Simulation summary

orthorhombic iridium indium boride Ir$_{3}$InB$_{2}$ (Pmma) by DFT-r2SCAN => lightness (L*) 73, CIELAB a* 0.00, b* (CIELAB color) 2, C* 2
monoclinic Co$_{2}$O$_{16}$P$_{5}$ (P2/c) by r2SCAN+U => net spin moment 0.0 μB/atom
monoclinic rubidium strontium plutonium oxide Rb$_{2}$SrPuO$_{4}$ (P2/m) by DFT-HSE06 => computed minimum direct band gap 3.45 eV
orthorhombic zirconium copper arsenide Zr$_{2}$CuAs (Amm2) by DFT-r2SCAN => bare plasma frequency ω$_{pl}$ 3.82 eV, square root of the mean-square Fermi velocity 4.29 ×10⁵ m/s, product of resistivity and mean free path 14.5 ×10⁻¹⁶ Ω m², min. plasma freq. 3.13 eV, maximum Drude plasma frequency 4.75 eV, product of resistivity and electron mean free path along the most favourable axis 9.07 ×10⁻¹⁶ Ω m²
tetragonal potassium calcium tantalum oxide KCa$_{2}$Ta$_{3}$O$_{10}$ (P4/mmm) by r2SCAN+SOC => spin-orbit-induced spin splitting in the valence band 0.00 meV, linear-in-k valence-band spin-splitting parameter 0.00 eV Å, conduction band spin-splitting energy 0.00 meV, conduction-band spin-splitting constant α 0.00 eV Å
orthorhombic CaMnGa$_{4}$ intermetallic (Pmma) by DFT-r2SCAN => highest spin moment in any atom-centred sphere 2.81 μ_B
Cs5ScO4 (Pmmn) by r2SCAN+rVV10 => ΔE$_{f}$ -1.9 eV atom⁻¹
monoclinic S$_{2}$SeTl$_{2}$Zr (P2$_{1}$/m) by r2SCAN+rVV10 shifted to the HSE06 gap => computed offset of the absorption onset above the band gap 0.49 eV, direct absorption onset at α = 10 μm⁻¹ 2.56 eV, direct optical absorption coefficient α at λ = 589 nm 4.3 per μm, ideal PCE at 0.5 μm absorber thickness (direct transitions only) 20.5 %
rhombohedral Cd$_{2}$O$_{6}$SbSc (R3) by DFT-r2SCAN => energy separation ΔE to the next valence band 0.00 eV
cubic lithium indium nitride Li$_{3}$InN$_{2}$ (Ia$\bar{3}$) by DFT-r2SCAN => principal component of the electric field gradient at the lithium site 0.21 ×10²¹ V/m², η of the EFG at Li 0.67, magnitude of e²qQ/h at the Li site 0.205 MHz, maximum lithium nuclear quadrupole resonance (NQR) frequency 0.110 MHz, principal component of the electric field gradient at the indium site 1.69 ×10²¹ V/m², η of the EFG at In 0.00
hexagonal HPU (P$\bar{6}$m2) by DFT-r2SCAN => ρ × λ (worst axis) 458 ×10⁻¹⁶ Ω m², spin polarization of the current 54 %
trigonal thallium magnesium vanadium fluoride Tl$_{3}$Mg$_{2}$VF$_{9}$ (P$\bar{3}$m1) by DFT-HSE06 => computed bandgap energy 2.9 eV
tetragonal NiAuZn$_{2}$ intermetallic (P4/mmm) by DFT-r2SCAN (remark: metallic, and in good metals electrons carry most of the heat) => bulk-to-shear modulus ratio 5.40, speed of longitudinal sound waves 3.99 km s⁻¹, v$_{t}$ 1.54 km s⁻¹, Debye sound velocity v$_{D}$ 1.74 km s⁻¹, Debye temperature θ$_{D}$ 217 K, theoretical minimum κ$_{L}$ 0.69 W/m·K
monoclinic thallium mercury uranium bromide Tl$_{2}$HgUBr$_{8}$ (P2/m) by r2SCAN+U => magnitude of the spin contribution to the uranium magnetic moment in the presence of SOC 1.82 μ_B, total spin mag. moment incl. SO coupling 1.89 μB per formula unit
tetragonal cesium vanadium sulfide Cs$_{4}$VS$_{4}$ (P4$_{2}$/nmc) by r2SCAN+rVV10 => ΔE$_{f}$ -1.4 eV atom⁻¹
orthorhombic Y$_{2}$CuAu intermetallic (Amm2) by DFT-r2SCAN => average QTAIM charge of Y 1.63 e, average QTAIM charge of Cu -1.31 e, average QTAIM charge of Au -1.94 e